CsSiTe3 [Cc], Bi substituting for Si (site 1 of 2), 1 in 8 by MACE-MPA-0 (machine-learned potential) => substitution energy 0.3 eV
Sc₂Pt₄SiGe [No. 38] by rVV10 (remark: doubtful: it includes the strain energy of another functional's geometry) => energy of mixing from ScPt2Si and ScPt2Ge in the Cmcm structure 5.047 meV/atom
MgYAl4 [Immm], (100) surface, 4.5 Å film by DFT-PBEsol => surface energy 1.2 J/m²
HfPtGa6 [R-3m], neutral Pt vacancy, 32-atom cell by DFT (LDA) => density of states within about 0.4 eV of the Fermi level 0.351 states/eV per atom